Q: What does hybrid DFT (HSE06) give for BiSnCu in R-3m (at 6 GPa)?
A: The volume is 22.6 Å³ per atom.

Q: What does DFT (r2SCAN) give for SnSe in Pm-3m?
A: The density of states within about 0.2 eV of the Fermi level is 0.480 states/eV per atom and the mean Fermi velocity is 6.550 10⁵ m/s.

Task: estimate the MACE-MPA-0 (machine-learned potential) result for FePt6Au in P4/mmm.
Answer: elastic constant C44 81.36 GPa, Poisson's ratio (Hill average) 0.365, longitudinal speed of sound in a polycrystal 4.060 km/s, transverse speed of sound in a polycrystal 1.871 km/s and elastic Debye temperature 251.6 K

Q: What does DFT (r2SCAN) give for ordered In0.2Ga0.2Al0.6P in R3m (+3.6% biaxial strain in the (0001) plane)?
A: The hole mass (harmonic mean over directions) is 0.327 m_e, the energy relative to the unstrained cell is 30.31 meV/atom and the mean in-plane stress, positive in tension is 5.984 GPa.

Task: estimate the hybrid DFT (HSE06) result for LaAuO2 in Pnnm (+1% biaxial strain in the (010) plane).
Answer: volume 17.3 Å³ per atom

Task: estimate the DFT-PBEsol result for PbCuYS3 in P2_1/m (remark: doubtful: it relaxed to a cell whose proportions differ from the given one's by over 8%).
Answer: formation energy -1.17 eV per atom

Q: What does rVV10 give for C14H12F12I2N2 in P-1 (at 6 GPa)?
A: The computed smallest direct gap is 3.503 eV.

Q: What does vdW-DF-cx give for BiNa2Tl in Pmmn?
A: The lowest optical phonon at the zone centre (negative if imaginary) is 25.11 cm⁻¹.

Task: estimate the PET-OMat-S (machine-learned potential) result for Bi2CdSn2 in I4/mmm (remark: without LO-TO splitting).
Answer: highest zone-center phonon frequency 157 cm⁻¹

Task: estimate the rev-vdW-DF2 result for C6H3I3 in P2_12_12_1 (at 3 GPa).
Answer: computed band gap 2.47 eV

Q: What does DFT (r2SCAN) give for GaRu8 in I4/mmm (on the lattice of Cu8Ga)?
A: The computed band gap is 0.00 eV.

Q: What does r²SCAN+D3(BJ) give for V5Se2S2 in C2/m (+2.4% biaxial strain in the (001) plane)?
A: The density of states within about 0.2 eV of the Fermi level is 0.675 states/eV per atom.